Simulation summary

With r2SCAN+rVV10, we obtain for TlMgScTe₃ (space group P2₁/m, monoclinic) an electric field gradient (EFG) V_zz at scandium nuclei of 0.82 ×10²¹ V/m², a η_Q(Sc) of 0.15, an absolute value of the nuclear quadrupole coupling constant of scandium of 4.34 MHz and a highest ν_NQR(Sc) of 0.928 MHz.